DFT results

Compound; Space group; System; Method; Remark; Result
Sr₉In₃O₂; P3̄m1; neutral missing In atom (site 1 of 2), 28-atom supercell; DFT-r2SCAN; -; DOS within ~0.4 eV of EF 0.679 states/eV per atom
In₂MnZnF₆; Fm3̄m; substitutional Fe impurity at the Mn site, sublattice concentration 1/4; DFT-r2SCAN; doubtful: the run may have ended in a false, metastable or unconverged electronic or spin state; "calculated largest gap near EF 2.084 eV; calculated HOMO-LUMO gap 0.000 eV"
SnGe10Si; P3m1; neutral Ge vacancy (site 3 of 10), 48-atom cell, from the pure elements; DFT-r2SCAN; doubtful; formation enthalpy 2.5 eV
Zr5Pb3Te; P63/mcm; neutral Pb vacancy, 36-atom cell, from the pure elements; PET-OMAD-S (machine-learned potential); -; formation enthalpy 2.7 eV
GaAl3AsP2Bi; Cm; -; r²SCAN+D3(BJ); -; cell volume per atom 23 Å^3/atom
GeSb4S7; P21/m; Cl substituting for S (site 6 of 7), 1 in 28; rVV10; doubtful; substitutional energy -0.1 eV
(001) Pb₃Sn₂SeTe₄ surface; I4/mmm; film 15.8 angstroms in thickness; PET-OMAD-S (machine-learned potential); -; specific surface energy 0.2 J m-2
SrNi₃Si₂; P6₃/mmc; neutral missing Sr atom, 36-atom supercell; DFT-PBEsol; -; DOS within ~0.4 eV of EF 0.513 states/eV per atom
BaAl2S4; I422; (100) surface, 11.5 Å film; DFT-r2SCAN; -; IP 6.4 eV
Ti₆ZnSn; Pm3̄; neutral missing Zn atom, 32-atom supercell; DFT-r2SCAN; -; DOS within ~0.4 eV of EF 1.328 states/eV per atom
Mg2Ir2Al; Immm; -; PET-MAD-S 1.6 (machine-learned potential); -; lowest optical phonon frequency at Γ (imaginary shown as negative) 77.99 cm^-1
PdAuSb₂; -; film with its surfaces parallel to the (101̄0) planes, about 15 Å thick, with bismuth in place of the outermost antimony; optB86b-vdW; -; DOS within ~0.2 eV of EF 0.459 states/eV per atom
AcAuAsH; P3m1; Ni substituting for Au, 1 in 8; DFT-HSE06; doubtful: it includes the strain energy of another functional's geometry; substitutional energy -0.4 eV
Sr₂Ca₃Zn₂; P1̄; -; MS-PBEl; -; DOS within ~0.4 eV of EF 1.091 states/eV per atom
YSc2Pd4Zn; R-3m; La substituting for Y, 1 in 4; DFT-r2SCAN; -; "a-axis length 4.575 angstrom; length of lattice vector c 24.30 angstrom; ⟨d⟩ from the doped site to its 8 NNs 3.070 angstrom; per-atom volume change ΔV/V0 2.000 %"
SrScAgTe3; Cmcm; -; DFT-r2SCAN; -; enthalpy of formation -1.3 eV/atom